IrMo2Si3 (P4/mmm) was studied in SCAN, where its volume equals 13.3 A^3/atom.
ordered Mg0.5Zn0.5Se (I-42d) was studied in PET-OMat-S (machine-learned potential), where its formation energy from the elements equals -0.97 eV per atom.
Within AM05, MgHgZn2Se4 (P3m1) is found to have a formation energy from the elements of -0.66 eV per atom.
Cu3Sc4 (R-3m) (lattice parameters set to Sc4Ir3 values) was studied in GGA-PBEsol, where its phonon-induced electrical resistivity parallel to the basal plane at 300 K equals 49.78 μΩ·cm, its ρph(300 K) along c equals 57.96 μΩ·cm, its e-ph coupling constant equals 0.528 and its electron mean free path at 300 K equals 2.707 nm.
MoNiGa (Imma) was studied in GGA-PBEsol, where its D(E) averaged from about 0.2 eV below to about 0.2 eV above EF equals 0.560 states/eV per atom, its isotropic shear modulus μ (Hill approximation) equals 114.6 GPa, its E_Hill equals 294.9 GPa, its direction-averaged Drude plasma frequency equals 3.482 eV, its ρ0λ averaged over transport directions equals 14.45 10⁻¹⁶ Ω m² and its polycrystalline Poisson's ratio ν (Hill average) equals 0.286.
Within PET-OMat-S (machine-learned potential), SnCdPb2Te4 (P4mm) is found to have a formation energy from the elements of -0.34 eV per atom.
AgBaSeF (P4/nmm) was studied in HSE, where its theoretical density equals 6.311 g/cm3, its mean NN distance equals 2.712 Å, its a equals 4.359 Å, its length of lattice vector c equals 9.504 Å and its mean distance between the silver site and the 4 closest atoms equals 2.773 Å.
Within HISS, NbTiY2Ge2 (P-4m2) is found to have a net magnetization of 0.16 Bohr magnetons per atom.
Within HISS+SOC, SrPdP (P63/mmc) is found to have a calculated bandgap of 0.00 eV.
WBi2O6 (Aea2) was studied in HSE06+BSE, where its binding energy Eb of the lowest-energy direct exciton equals 0.406 eV and its n_BSE(589 nm) equals 2.475.
Within HSE, VRuIrGa (F-43m) (at 3 GPa) is found to have a volume of 13.3 A^3/atom.
Within r²SCAN, NbTi3Si2Ge2 (Pm) is found to have a formation energy from the elements of -0.64 eV per atom.
Within v2-sregTM, MgPb2I6 (C2/m) is found to have a mh* (harmonic average over directions) of 0.746 m_e.
SrNa4P2 (R-3m) was studied in r²SCAN, where its mh* (harmonic average over directions) equals 0.712 m_e.
ordered Ga0.5Al0.5P (P-4m2) ([100] axis strained uniaxially by +3%) was studied in PET-OMat-S (machine-learned potential), where its volume equals 21.2 A^3/atom.
ordered Al0.75Ga0.25 (Pm-3m) was studied in r²SCAN, where its D(E) averaged from about 0.2 eV below to about 0.2 eV above EF equals 0.361 states/eV per atom, its mean magnitude of the group velocity on the Fermi surface equals 12.83 10⁵ m/s, its isotropic shear modulus μ (Hill approximation) equals 19.39 GPa, its E_Hill equals 53.95 GPa, its elastic constant C11 equals 100.0 GPa and its elastic constant C12 equals 73.70 GPa.
Y2TeSeF2 (C2/m) ((010)-plane biaxial strain: +1%, cell clamped out of plane) was studied in r²SCAN, where its frequency of the lowest Γ-point optical mode (negative values denote imaginary frequencies) equals 36.77 cm-1.
hcp Au ([11-20] axis strained uniaxially by +0.5%) was studied in SevenNet-0 (machine-learned potential), where its frequency of the lowest Γ-point optical mode (negative values denote imaginary frequencies) equals 34.80 cm-1.
ZrHfN2O (I4mm) ([110] axis strained uniaxially by +1%) was studied in BEEF-vdW, where its volume equals 17.9 A^3/atom.
AgLi3Ba4P4 (Imm2) was studied in GGA-PBEsol, where its frequency of the lowest Γ-point optical mode (negative values denote imaginary frequencies) equals 63.98 cm-1.
Mg2SrH6 (P4/mmm) (pressure: 12 GPa) was studied in MACE-MPA-0 (machine-learned potential), where its volume equals 10.5 A^3/atom.
In the lab, unstrained CdCu2GeSe4 (stannite, I-42m) shows a band gap of 1.29 eV (300 K, indirect). Within PBEsol+D3, tetragonal CdCu2GeSe4 (+1.6% strain along [100], no Poisson relaxation) is found to have a calculated bandgap of 0.00 eV.
RuMo2V3 (P4/mmm) was studied in GGA-PBEsol, where its elastic constant C33 equals 441.7 GPa, its elastic constant C44 equals 62.92 GPa, its direction-averaged Drude plasma frequency equals 6.293 eV, its Drude ħω_p (ab-plane component) equals 6.530 eV, its Drude plasma energy ħω_p along the c axis equals 5.791 eV and its ρ0λ averaged over transport directions equals 7.248 10⁻¹⁶ Ω m².
Within r2SCAN+rVV10, Zr3S4Se2 (P31m) (remark: doubtful: it includes the strain energy of another functional's geometry) is found to have a formation energy from the elements of -1.76 eV per atom.
GaIn4AsSb4 (R3m) (pressure: 3 GPa) was studied in PET-OMat-S (machine-learned potential), where its frequency of the lowest Γ-point optical mode (negative values denote imaginary frequencies) equals 16.94 cm-1.
Within HSE, Y3BiO7 (Cmcm) is found to have a calculated bandgap of 2.87 eV.
Within PET-OMat-S (machine-learned potential), spinel In2CdO4 (Fd-3m) (+1% strain along [001], no Poisson relaxation) is found to have an energy difference ΔE with respect to the unstrained lattice of 0.732 meV/atom and an applied uniaxial stress (σ > 0 for tension) of 1.590 GPa.
Within HSE, Ti4SiC2Sb (P-6m2) is found to have a calculated bandgap of 0.00 eV.
Within PET-OMAD-S (machine-learned potential), LiZrSi (P-6m2) is found to have an isotropic shear modulus μ (Hill approximation) of 71.56 GPa, an E_Hill of 171.6 GPa, an elastic constant C11 of 193.0 GPa, an elastic constant C12 of 24.77 GPa, an elastic constant C13 of 66.13 GPa and an elastic constant C33 of 154.6 GPa.
Within GGA-PBEsol, Fe2Sr2OSe2F2 (I4/mmm) (pressure: 12 GPa) (remark: without LO-TO splitting) is found to have a highest Γ-point phonon frequency of 527 cm-1.
ordered Au2Te0.5Se2.5 (I4/m) was studied in HSE, where its D(E) averaged from about 0.2 eV below to about 0.2 eV above EF equals 0.350 states/eV per atom.
ordered Sr2Zn0.5Cd0.5 (Cmmm) was studied in HSE, where its compression modulus equals 17 GPa.